Computed values

AgZn2Ga3 in Fddd; r2SCAN; unscreened plasma energy of free electrons 7.45 eV; least unscreened plasma energy over polarisations 6.00 eV; lowest plasmon 12.77 eV; plasmonic quality −ε1/ε2 at 633 nm 0.72; sunlight absorbed by an opaque piece 22 %; daylight through a 10 nm film 12 %
Tl2PbZrS4 in C2/c; r2SCAN+rVV10; electron mass (at 22° from [10−1]) 0.26 m_e; electron mass (along b) 0.37 m_e; electron mass (at 22° from [101]) 0.48 m_e
CsNb4Br11 in Pmma; r2SCAN+rVV10; bulk over shear modulus 1.75; longitudinal sound speed 3.11 km/s; transverse sound speed 1.77 km/s; mean sound speed 1.97 km/s; Debye temperature 195 K; minimum lattice thermal conductivity 0.41 W/(m K)
Ba3SrF8 in I4/mmm; r2SCAN; electrons per atom (filled shells, Ba 5p) 5.9; band centre from the valence band top (filled shells, Ba 5p) -8.08 eV; electrons per atom (filled shells, F 2p) 5.8; band centre from the valence band top (filled shells, F 2p) -0.69 eV